Calculated properties

BEEF-vdW run on ThCd2 (11-20) [P6/mmm], thickness t = 12.5 Å (remark: doubtful) finished: density of electronic states g(E) within roughly 0.2 eV on either side of the Fermi level = 0.980 states/eV per atom
DFT (PBEsol) run on TiCu2Al (10-10) [P6_3/mmc], thickness t = 10.6 Å finished: density of electronic states g(E) within roughly 0.2 eV on either side of the Fermi level = 0.625 states/eV per atom
DFT (PBEsol) run on Sr3Cu4Al2 (110) [C2/m], thickness t = 12.0 Å finished: density of electronic states g(E) within roughly 0.2 eV on either side of the Fermi level = 0.658 states/eV per atom
WC run on TaRu2In (110) [Fm-3m], thickness t = 4.5 Å (remark: doubtful) finished: density of electronic states g(E) within roughly 0.2 eV on either side of the Fermi level = 1.019 states/eV per atom
DFT (PBEsol) run on HfZrAg (110) [I4mm], thickness t = 9.0 Å finished: density of electronic states g(E) within roughly 0.2 eV on either side of the Fermi level = 1.199 states/eV per atom
DFT (PBEsol) run on Mg2NbPd3 [P4/mmm] finished: density of electronic states g(E) within roughly 0.2 eV on either side of the Fermi level = 0.417 states/eV per atom
DFT-LDA run on Ni8In [I4/mmm], (100) surface, 7.6 Å film finished: density of electronic states g(E) within roughly 0.2 eV on either side of the Fermi level = 1.814 states/eV per atom, spin polarisation near the Fermi level = -77.15 %, maximum site-projected spin moment = 0.693 Bohr magnetons
r²SCAN+SOC run on Hf2AlB6 [P6/mmm], (10-10) surface, 13.9 Å film finished: density of electronic states g(E) within roughly 0.2 eV on either side of the Fermi level = 0.275 states/eV per atom
DFT-LDA run on Co3Al (110) [Fm-3m], thickness t = 7.9 Å finished: density of electronic states g(E) within roughly 0.2 eV on either side of the Fermi level = 1.375 states/eV per atom, spin polarisation near the Fermi level = -60.90 %, maximum site-projected spin moment = 1.621 Bohr magnetons
HSE06 hybrid DFT run on Y6MnAs2 (10-10) [P-62m], thickness t = 13.5 Å finished: density of electronic states g(E) within roughly 0.2 eV on either side of the Fermi level = 0.413 states/eV per atom, spin polarisation near the Fermi level = -2.15 %, maximum site-projected spin moment = 4.128 Bohr magnetons
HSE06 hybrid DFT run on Sc3Zn2Ga [P4/mmm], (110) surface, 9.3 Å film finished: density of electronic states g(E) within roughly 0.2 eV on either side of the Fermi level = 0.797 states/eV per atom
DFT (PBEsol) run on MgPtIn (110) [F-43m], thickness t = 11.1 Å finished: density of electronic states g(E) within roughly 0.2 eV on either side of the Fermi level = 0.485 states/eV per atom
HSE06 hybrid DFT run on Y2Al3Si2 [C2/m], (001) surface, 6.4 Å film finished: density of electronic states g(E) within roughly 0.2 eV on either side of the Fermi level = 0.226 states/eV per atom
TM run on Sc3IrRh2Sn3 (10-10) [P-62m], thickness t = 12.8 Å finished: density of electronic states g(E) within roughly 0.2 eV on either side of the Fermi level = 0.707 states/eV per atom
DFT-LDA run on CoFe [Cmme], (010) surface, 7.9 Å film finished: density of electronic states g(E) within roughly 0.2 eV on either side of the Fermi level = 1.239 states/eV per atom, spin polarisation near the Fermi level = -65.71 %, maximum site-projected spin moment = 2.679 Bohr magnetons
HSE06 hybrid DFT run on Y2CuAl3 (10-10) [P6_3/mmc], thickness t = 9.5 Å finished: density of electronic states g(E) within roughly 0.2 eV on either side of the Fermi level = 0.548 states/eV per atom
r2SCAN meta-GGA run on HfAuIn (11-20) [P-6m2], thickness t = 4.7 Å (remark: doubtful) finished: density of electronic states g(E) within roughly 0.2 eV on either side of the Fermi level = 0.928 states/eV per atom
r2SCAN meta-GGA run on CaMgYZn [F-43m] finished: density of electronic states g(E) within roughly 0.2 eV on either side of the Fermi level = 0.628 states/eV per atom, mean Fermi speed = 5.032 10⁵ m/s
DFT (PBEsol) run on Ca4Ag2InGa [R-3m], (11-20) surface, 13.0 Å film finished: density of electronic states g(E) within roughly 0.2 eV on either side of the Fermi level = 0.667 states/eV per atom
HSE12 run on CoPt2Pd (11-20) [R-3m], thickness t = 4.1 Å finished: density of electronic states g(E) within roughly 0.2 eV on either side of the Fermi level = 0.222 states/eV per atom, spin polarisation near the Fermi level = 14.04 %, maximum site-projected spin moment = 2.522 Bohr magnetons
BEEF-vdW run on Sc6ZnTe2 (10-10) [P-62m], thickness t = 6.7 Å finished: density of electronic states g(E) within roughly 0.2 eV on either side of the Fermi level = 1.349 states/eV per atom
rev-vdW-DF2 run on TiWN (110) [I4_1md], thickness t = 7.4 Å finished: density of electronic states g(E) within roughly 0.2 eV on either side of the Fermi level = 0.779 states/eV per atom
HISS run on LaNiGe (11-20) [P6_3/mmc], thickness t = 4.1 Å finished: density of electronic states g(E) within roughly 0.2 eV on either side of the Fermi level = 0.969 states/eV per atom
HSE06 hybrid DFT run on Sc2Al3Ge2 (100) [C2/m], thickness t = 4.8 Å finished: density of electronic states g(E) within roughly 0.2 eV on either side of the Fermi level = 0.305 states/eV per atom